Computed values

When N4 Sc2 Zr3 (P-3m1) is calculated with r²SCAN (remark: the magnetic order is undecided), the net magnetic moment is 0.05 μB per atom.

When Al1 Au2 Sc1 (Fm-3m) is calculated with PBEsol, the net magnetic moment is 0.00 μB per atom.